Computed values

HSE06+SOC predicts that electrons in Cu2CdGeSe4 (Pc) has a 600 K Seebeck coefficient when doped to 1e+18 carriers per cubic centimeter of -304 uV/K, a 600 K Seebeck coefficient when doped to 1e+19 carriers per cubic centimeter of -135 uV/K and a 600 K Seebeck coefficient when doped to 1e+20 carriers per cubic centimeter of -69 uV/K.